[r²SCAN] BaSc4Ti22Tc24 [P4/mmm]: net magnetization = 0.00 μB/atom
[r²SCAN] Os2VGa [Fm-3m]: cell volume per atom = 13.6 A^3/atom
[r2SCAN+rVV10, against HSE06's band edges] CdBe4Te5 [I-4m2], hydrogen interstitial: donor ionization energy = 1.83 eV, defect acceptor level above the valence band edge = 0.65 eV, deepest defect level measured from the nearest band edge = 0.65 eV, H⁺ interstitial formation energy at the valence band edge = 1.46 eV
[DD-r2SCANH] Ca3Mg5S8 [R-3m]: theoretical E_g = 4.34 eV
[r2SCANh] PdGe11O24 [C2]: cell volume per atom = 9.1 A^3/atom
[r2SCAN+rVV10] c-BP, (110) face, atoms: as cut: semi-local DFT ionization potential (IP) = 5.64 eV, semi-local DFT electron affinity (EA) = 4.27 eV
[r²SCAN] Sc2As [Ccce]: cell volume per atom = 20.9 A^3/atom
[r²SCAN] Ti3NbC4 [Cmmm], hydrogen interstitial (remark: in a cell of 16 atoms): binding energy E_b of one inserted H atom = -1.22 eV, partial atomic volume of a single added H atom = 2.6 Å3
[r²SCAN] α-Ce: net magnetization = 0.00 μB/atom
[r2SCAN+rVV10] AcSBr [Pbca], (010) face: E_surf = 0.42 J m⁻²
[r²SCAN] Cu5Sn4 [Pmm2]: elastic shear modulus = 35 GPa, modulus of elasticity in tension = 93 GPa
[r2SCAN+rVV10] ZnBeTe2 [I-42d], interstitial H: binding energy E_b of one inserted H atom = -2.04 eV, partial atomic volume of a single added H atom = 4.5 Å3, total magnetic moment of the cell with one extra H atom relative to the pristine cell = 0.00 μ_B
[r²SCAN] AgNi2O4 [P2/m]: cell volume per atom = 11.8 A^3/atom
[HSE06] KBiO3 [Cmcm]: formation energy per atom = -1.05 eV per atom
[r²SCAN] LiMg3AlTe5 [C222]: formation energy per atom = -0.97 eV per atom
[r²SCAN] KCuZrTeSe2 [Cmcm]: theoretical E_g = 0.08 eV
[r2SCAN+rVV10] CsAg2VSeS3 [P1]: formation energy per atom = -0.75 eV per atom
[r²SCAN] Ba3Nb8O11F2 [I4/mmm]: net magnetization = 0.00 μB/atom
[r²SCAN] HgSi2O4 [F-43m], (110) surface: E_surf = 1.06 J m⁻²
[HSE06] RaBaWO5 [Pnma]: theoretical E_g = 4.21 eV
[r²SCAN] Li5Ru4O12 [P2/m]: cell volume per atom = 10.4 A^3/atom
[r²SCAN] Pd2Se [Pnma]: cell volume per atom = 16.6 A^3/atom
[r2SCAN+rVV10] Sb2Te3 [Pmma]: weighted surface energy of the Wulff shape = 0.28 J m⁻², fractional area of the dominant set of symmetry-equivalent faces on the Wulff polyhedron = 33 %, particle flatness (Wulff model) = 1.59, elongation of the crystal's equilibrium form = 1.51, equilibrium morphology sphericity = 0.86, formation energy of a 5 nm nanoparticle = -0.015 eV per atom
[r²SCAN] Sc2Ti3C2N3 [I4/mmm]: cell volume per atom = 10.5 A^3/atom